Simulation summary

compound  symmetry  theory  remark  highest zone-center phonon [cm-1]
orthorhombic ordered Ge<sub>0.5</sub>Sn<sub>0.5</sub>O<sub>2</sub>  Cmmm  GGA-PBE  without LO-TO splitting  744